At the r2SCAN level, Y<sub>2</sub>CTe (R-3m, rhombohedral) shows a K<sub>0</sub> of 91 GPa.

In experiments on Mn2TiO4 (P4322), the ordered moment is 4.9 μB (α, for Mn, Mn I site, neutron diffraction). In experiments on Mn2TiO4 (inverse spinel, Fd-3m), the saturation moment per atom is 0.071 μB (0 K). According to r²SCANh, ordered inverse spinel Mn<sub>2</sub>TiO<sub>4</sub> has a max. atomic moment of 4.17 μ_B, a volume magnetization μ<sub>0M</sub> of 0.00 T and a magnetic energy difference ΔE = E<sub>other</sub> − E<sub>FM</sub> (lowest-energy other order) of -53 meV per magnetic atom.

At the r2SCAN level, a Ti<sub>4</sub>GeSi<sub>7</sub>(010) slab (P-1, triclinic) shows a vacuum work function of 4.2 eV.

At the r2SCAN level, ErFe3Ge2 (P63/mmc, No. 194) (remark: 4f moments left out; the magnetic order is undecided) shows a max. atomic moment of 2.79 μ_B, a volume magnetization μ<sub>0M</sub> of 0.00 T, a Fermi-level spin polarization magnitude of 0.00 % and a magnetic energy difference ΔE = E<sub>other</sub> − E<sub>FM</sub> (lowest-energy other order) of -2 meV per magnetic atom.

According to r2SCAN, PtSi (P4/nmm, tetragonal) has a K<sub>0</sub> of 196 GPa.

At the r²SCAN+U+rVV10 level, YMoO<sub>3</sub> (Pnma, orthorhombic) shows an elongation of the equilibrium crystal habit of 1.01, a degree of flatness of the equilibrium particle shape of 1.034, a dominant facet family's share of the equilibrium crystal shape (ECS) area of 50 %, a weighted surface energy γ̄ (Wulff shape) of 1.90 J/m2, a formation energy at a particle size of 5 nm of -2.800 eV atom⁻¹ and a Wadell sphericity of the Wulff polyhedron of 0.95.

According to r2SCAN, the (110) surface of Sc3SnO (P4/mbm) has a specific surface energy of 1.2 J/m2.

At the r2SCAN level, Zn in an interstitial position (Zn<sub>i</sub>) in TaW (Fd-3m, cubic) shows a volume change on inserting one Zn atom of 22.4 Å³ and a change in total cell magnetisation on addition of one zinc atom of 0.00 μ_B.